Computed values

At the MACE-MPA-0 (machine-learned potential) level, orthorhombic SrCaNi5Zn5 intermetallic [Cmm2] (-1.5% strain applied along the [100] axis) shows a V/N of 15.9 Å³/atom.
At the PBEsol level, cubic MnFe3 intermetallic [Pm-3m] (biaxially strained by +0.5% in the (001) plane) (remark: doubtful) shows a min. optical phonon freq. at Γ (imag. as negative) of 151.6 cm-1.
At the r²SCAN level, orthorhombic barium tin zirconium oxide (BaSnZr2O6) [Cmcm] shows a formation energy from the elements of -3.14 eV per atom.
According to r²SCAN, chalcopyrite lithium indium ditelluride [I-42d] has a ρ of 4.696 g/cm³, a mean NN distance of 2.777 Å, a lattice parameter along the a axis of 6.490 Å, a cell length c of 12.66 Å and a mean bond length between the In site and its 4 nearest neighbours of 2.809 Å. In the lab, it shows a density of 4.87 g/cm³ (tetragonal) and a = 6.419, c = 12.486 Å (tetragonal).
At the PBE level, tetragonal La2RhZn intermetallic [P4/mmm] shows an electronic density of states near the Fermi level (within about 0.2 eV) of 0.890 states/eV per atom and a Fermi velocity averaged over the Fermi surface of 3.795 10⁵ m/s.
According to PBEsol, GeSi3O8 [C2] (+1% biaxial strain in the (001) plane) has a hole effective mass (harmonic mean over directions) of 2.262 m_0.
According to PBE+D3(BJ), monoclinic Y2Bi2Se3Te3 [Cm] has an effective mass of electrons of 0.22 m_0.
According to PBEsol, orthorhombic copper aluminum gallium oxide (Cu2AlGaO4) [Imm2] (biaxially strained by -0.5% in the (001) plane) has a strain energy per atom of 0.818 meV/atom and an avg. in-plane stress (+ = tension) of -2.236 GPa.
At the r²SCAN level, orthorhombic GePN3 [Amm2] (cell parameters taken from SnPN3) (remark: doubtful) shows a one-third of the trace of the high-frequency dielectric tensor of 5.288 and a directionally averaged long-wavelength refractive index of 2.300.
According to PET-OMAD-S (machine-learned potential), TiNbCSi [R3m] has an incompressibility of 172 GPa.
According to revPBE, trigonal EuZn2PAs [P3m1] (+3.6% [11-20]/[1-100] shear strain) has a total magnetic moment per atom of 1.39 μB per atom.
At the MACE-MPA-0 (machine-learned potential) level, tetragonal magnesium tin oxide (MgSnO2) [P4mm] (remark: doubtful: it includes the strain energy of another functional's geometry) shows a formation energy from the elements of -1.89 eV per atom.
At the PBE level, a two-dimensional structure of carbon (biaxial strain ε∥ = -1.2%) (remark: doubtful) shows a workfunction of 4.13 eV.
At the SevenNet-l3i5 (machine-learned potential) level, WSiC2 [P3m1] (+4.5% shear strain between [11-20] and [1-100]) shows a strain energy per atom of 5.182 meV/atom and a τ_shear of 3.188 GPa.
According to PBE, cubic sodium auride [Fd-3m] has a formation energy from the elements of -0.30 eV per atom.
At the PBE level, monoclinic Cu3BrI2 [Cm] (Imm2 configuration) shows a lattice parameter along the a axis of 7.294 Å, a lattice parameter b of 12.67 Å, a cell length c of 4.232 Å, a ρ of 5.468 g/cm³ and a mean NN distance of 2.551 Å.